At the DFT (r2SCAN) level, the 18 Ga atoms in amorphous In-Ga oxide (In:Ga = 3:1) (defect-free, quenched sample 8) (remark: such values missed their lab check; a learned potential made the glass) shows an overall mean magnitude of the ⁷¹Ga NMR quadrupolar coupling C_Q of 18.3 MHz, a mean absolute ⁷¹Ga C_Q of the 8 GaO4 sites of 20.6 MHz and a mean absolute ⁷¹Ga C_Q of the 9 GaO5 sites of 16.0 MHz.